Calculated properties

rutile rhodium dioxide, NSP calculation by r2SCAN meta-GGA → D$_{calc}$ 7.21 g cm⁻³, atomisation energy per atom 4.64 eV atom⁻¹, electronic density of states at the Fermi level N(E$_{F}$) 0.594 per eV per atom; vs observed: RhO2 (tetragonal, P42/mnm): density 7.2 g/cm³ (298 K)
LiSrTa$_{2}$O$_{6}$F (#74) by r2SCAN meta-GGA → D$_{calc}$ 6.64 g cm⁻³, energy relative to competing phases 30 meV atom⁻¹, atomisation energy per atom 6.63 eV atom⁻¹
LiSnS2 (R-3m) by r2SCAN+rVV10 → D$_{calc}$ 4.12 g cm⁻³, energy relative to competing phases 86 meV atom⁻¹, atomisation energy per atom 3.66 eV atom⁻¹, electronic density of states at the Fermi level N(E$_{F}$) 0.34 per eV per atom
Ca$_{2}$Pt$_{3}$Al$_{9}$ (#63) by r2SCAN meta-GGA → D$_{calc}$ 6.36 g cm⁻³, energy relative to competing phases -102 meV atom⁻¹, atomisation energy per atom 4.69 eV atom⁻¹, electronic density of states at the Fermi level N(E$_{F}$) 0.15 per eV per atom
H-phase Ti$_{2}$AlC by r2SCAN meta-GGA → D$_{calc}$ 4.04 g cm⁻³, energy relative to competing phases -13 meV atom⁻¹, atomisation energy per atom 5.94 eV atom⁻¹, electronic density of states at the Fermi level N(E$_{F}$) 0.31 per eV per atom; vs observed: density 4.11 g/cm³
La3Ag11 (Immm) by r2SCAN+rVV10 → D$_{calc}$ 8.76 g cm⁻³, energy relative to competing phases 42 meV atom⁻¹, atomisation energy per atom 3.60 eV atom⁻¹, electronic density of states at the Fermi level N(E$_{F}$) 0.52 per eV per atom
Ti$_{4}$AsN$_{3}$ (#194) by r2SCAN meta-GGA → D$_{calc}$ 5.79 g cm⁻³, energy relative to competing phases 69 meV atom⁻¹, atomisation energy per atom 6.15 eV atom⁻¹, electronic density of states at the Fermi level N(E$_{F}$) 0.31 per eV per atom
Sr2ErNbO6 (P21/c) by r2SCAN meta-GGA → D$_{calc}$ 6.35 g cm⁻³, energy relative to competing phases -42 meV atom⁻¹
Cu$_{2}$ZnO$_{4}$ (#141) by r2SCAN meta-GGA → D$_{calc}$ 5.57 g cm⁻³, energy relative to competing phases 36 meV atom⁻¹, atomisation energy per atom 3.84 eV atom⁻¹
Sc$_{7}$In$_{3}$ (#65) by r2SCAN meta-GGA → D$_{calc}$ 4.73 g cm⁻³, energy relative to competing phases 63 meV atom⁻¹, atomisation energy per atom 3.92 eV atom⁻¹, electronic density of states at the Fermi level N(E$_{F}$) 0.63 per eV per atom
Sm3MgMn4Si4 (P4mm) by r2SCAN meta-GGA → D$_{calc}$ 5.74 g cm⁻³, energy relative to competing phases 62 meV atom⁻¹, electronic density of states at the Fermi level N(E$_{F}$) 0.46 per eV per atom
Li2GeTe3 (Cmc21) by r2SCAN meta-GGA → D$_{calc}$ 4.22 g cm⁻³, energy relative to competing phases 24 meV atom⁻¹, atomisation energy per atom 2.91 eV atom⁻¹
Cs$_{6}$ReAs$_{4}$ (#186) by r2SCAN+rVV10 → D$_{calc}$ 4.68 g cm⁻³, energy relative to competing phases 17 meV atom⁻¹, atomisation energy per atom 2.78 eV atom⁻¹, electronic density of states at the Fermi level N(E$_{F}$) 0.42 per eV per atom
Ti2MoIr (Fm-3m) by r2SCAN meta-GGA → D$_{calc}$ 10.59 g cm⁻³, energy relative to competing phases -30 meV atom⁻¹, atomisation energy per atom 6.21 eV atom⁻¹, electronic density of states at the Fermi level N(E$_{F}$) 0.94 per eV per atom
Cu2ZnGeTeS3 (P1) by r2SCAN meta-GGA → D$_{calc}$ 4.95 g cm⁻³, energy relative to competing phases 49 meV atom⁻¹, atomisation energy per atom 3.48 eV atom⁻¹
Er$_{4}$O$_{4}$S$_{3}$ (#38) by r2SCAN meta-GGA → D$_{calc}$ 7.69 g cm⁻³, energy relative to competing phases 31 meV atom⁻¹